Simulation summary

When molybdenite (MoS₂) (space group P6₃/mmc, #194) is calculated with rev-vdW-DF2, the lattice constant a is 3.168 Å and the lattice constant c is 12.34 Å. When it is measured, a = 3.15, c = 12.39 Å (hexagonal P63/mmc).

We ran PBE+D3 on neutral V_Na (4-fold site) in anticotunnite Na₂S (24 atoms per supercell) and found that its net spin moment of the cell is 0.949 μB and its largest spin moment on one atom is 0.199 μB.

When an isolated sheet of triclinic AuH₄CoO₄ (space group P-1, #2) (1 layer thick) is calculated with rVV10 (remark: doubtful: the cells may differ in a second way, such as a distortion that only some of them made, so their differences needn't come from the stated change), the lattice constant a is 2.907 Å and the lattice constant b is 6.893 Å.

We ran PET-MAD-S 1.6 (machine-learned potential) on orthorhombic ZrNb₂C₃ (space group Immm, #71) and found that its energy of mixing from ZrC and NbC in the Fm-3m structure is -7.876 meV/atom.

When the (11-20) facet of NiAs-type CrTe (d_slab = 8.1 Å) is calculated with PBEsol, the surface energy is 0.66 J/m².

When the (001) facet of orthorhombic Cu₃Zn₂ (space group Immm, #71) (d_slab = 20.0 Å) is calculated with PBE, the surface energy is 1.43 J/m².

We ran vdW-DF2 on a neutral As vacancy (site 3 of 3) in Ga2AlAs3 (space group P-4m2) (24-atom cell, from the pure elements) (remark: doubtful: it includes the strain energy of another functional's geometry) and found that its formation energy is 1.62 eV.

We ran PBEsol on a neutral C interstitial in W2C (space group Pbcn) (24-atom cell) and found that its density of states within about 0.4 eV of the Fermi level is 0.490 states/eV per atom.